the transition state of the gas-phase protolysis SiH3N(CH3)2 + CH3SH → SiH2(N(CH3)2)(SCH3) + H2, singlet path / ωB97X-D3(BJ) / breaking silicon–hydrogen bond distance: 1.77 angstrom / Si-H Mayer bond order (breaking bond): 0.40 / breaking hydrogen–sulfur bond distance: 1.74 angstrom / H-S Mayer bond order (breaking bond): 0.33 / length of the developing silicon–sulfur bond: 2.45 angstrom / Mayer's bond order for the nascent silicon-sulfur bond: 0.64
homogeneous gas-phase protolytic reaction between SiH₂I₂ and (CH₃)₂NNH₂ producing SiHI₂NHN(CH₃)₂ and H₂ / ωB97X-D3(BJ) / Si–H bond distance (reacting bond, first reactant): 1.48 angstrom / Si-H Mayer BO (reacting bond, reactant 1): 0.94 / atomic charge of Si in the first reactant from Hirshfeld population analysis: 0.24 e / internuclear distance of the reacting H–N bond in the second reactant: 1.01 angstrom / Mayer bond index for the H-N bond that reacts in the second reactant: 0.99
homogeneous gas-phase protolytic reaction between SiH₂ClCH₃ and H₂ producing SiH₃Cl and CH₄ / ωB97X-D3(BJ) / r(Si–H) for the bond formed in the first product: 1.48 angstrom / Si–H Mayer bond order in the first product (new bond): 0.95 / Si Hirshfeld charge (first product): 0.34 e / length of the new hydrogen–carbon bond in the second reaction product: 1.10 angstrom / Mayer's bond order for the new hydrogen-carbon bond in the second-listed product: 1.00
third transition state in the aqueous cleavage of the Si-H bond of Si-H at a corner of a ten-atom cage cut from silicon and capped with H, as on a (111) face (a cluster model of silicon) by OH⁻ with N(CH3)4⁺, 3 further explicit waters, etchant at 1 mol/L, its parts already together, associative path; at this point: H transfer / B3LYP-D4/C-PCM / Si–H(leaving group) distance: 3.344 angstrom / imaginary frequency magnitude: 773 cm^-1
SiH₂Cl₂ + PH₃ → PH₂SiHCl₂ + H₂ protolysis transition state in the gas phase, on the singlet surface / ωB97X-D3(BJ) / breaking silicon–hydrogen bond distance: 1.80 angstrom / Si-H Mayer bond order (breaking bond): 0.46 / breaking hydrogen–phosphorus bond distance: 1.54 angstrom / H-P Mayer bond order (breaking bond): 0.67 / length of the developing silicon–phosphorus bond: 2.25 angstrom / Mayer's bond order for the nascent silicon-phosphorus bond: 0.95